DFT results

H₂S on α-cristobalite SiO₂ (101) with 4.9 Si-H groups per square nanometre, molecularly adsorbed at 0.61 per nm²
functional: CCSD(T)-corrected RPA+rSE//r2SCAN+rVV10
remark: not checked against measurements
E_ads (negative for stable adsorption): -0.20 eV

TiCp2Cl2 adsorbed on hydroxylated α-Al2O3(0001), with 15.3 bridging OH per nm², molecularly adsorbed at 0.73 per nm²
functional: RPBE-D3//r2SCAN+rVV10
remark: not checked against measurements
E_ads (negative for stable adsorption): -1.02 eV

AlMe3 adsorbed on fluorinated monoclinic HfO2(001), with 7.6 bridging F per nm², coverage 0.95 per nm², intact
functional: rev-vdW-DF2//r2SCAN+rVV10
remark: not checked against measurements; one of several forms of this termination; counts from the monomer, though the vapour can be largely dimers; the surface is metastable, as it has a lower form
E_ads (negative for stable adsorption): -1.41 eV

BH₃ on Ru(0001) precovered with 0.25 ML O in hcp sites, (2×2) cell, molecularly adsorbed at 0.99 per nm²
functional: vdW-DF2
remark: not checked against measurements; counts from the monomer, though the vapour can be largely dimers; at best metastable, as a reacted form is lower in r2SCAN+rVV10
E_ads (negative for stable adsorption): -1.07 eV

BMe3 adsorbed on Si(100)-(2×1), with one Cl on each dimer atom, molecularly adsorbed at 0.85 per nm²
functional: RPBE-D3//r2SCAN+rVV10
remark: not checked against measurements
E_ads (negative for stable adsorption): -0.25 eV

Mo(CH2CHCH2)Cp(CO)2 adsorbed on Mo(110) precovered with 4.6 O per nm², 1.75 nm² cell
functional: RPBE//rev-vdW-DF2
remark: the same calculation in rev-vdW-DF2 missed its lab check on clean surfaces
adsorption energy (negative values indicate binding): -1.58 eV

imidazole adsorbed on bare TiN(100), coverage 0.86 per nm², intact
functional: r2SCAN+rVV10
remark: this method missed its lab check
E_ads (negative for stable adsorption): -1.14 eV

HfCl₄/β-Si₃N₄(0001) adsorption system with site densities of 6.0 per nm² for NH₂ and 6.0 per nm² for NH, molecularly adsorbed at 0.67 per nm²
functional: ωB97M-V//r2SCAN+rVV10
remark: not checked against measurements
E_ads (negative for stable adsorption): -1.43 eV

SiBr₄ on the Si-terminated C49-TiSi₂(021) surface (a < c < b)
functional: rev-vdW-DF2
remark: this method missed its lab check
adsorption energy (negative values indicate binding): -0.45 eV
formation energy relative to HBr(g), SiH₄(g) and H₂(g): -3.44 eV

Si-precovered Rh(111) slab (15.9 Si atoms/nm²) with adsorbed Rh(acac)3, 1.57 nm² cell, acac: acetylacetonate
functional: rev-vdW-DF2
remark: this method missed its lab check on clean surfaces
adsorption energy (negative values indicate binding): -0.65 eV

Hacac adsorbed on Ir(111), Hacac: acetylacetone (enol)
functional: optB88-vdW//rev-vdW-DF2
remark: the same calculation in rev-vdW-DF2 missed its lab check
adsorption energy (negative values indicate binding): -1.48 eV
formation energy relative to CH₄(g), H₂O(g) and H₂(g): 3.75 eV

ZrCl₄ on fluorinated anatase TiO₂(101), 5.2 terminal + 5.2 bridging F per nm², molecularly adsorbed at 0.86 per nm²
functional: rev-vdW-DF2//r2SCAN+rVV10
remark: not checked against measurements
E_ads (negative for stable adsorption): -0.38 eV